DFT (PBEsol) gives the cadmium zinc telluride CdZn2Te3 (I-4m2) (+1.5% shear strain between [001] and [110]) (remark: without LO-TO splitting) an ω_max(Γ) of 185 1/cm.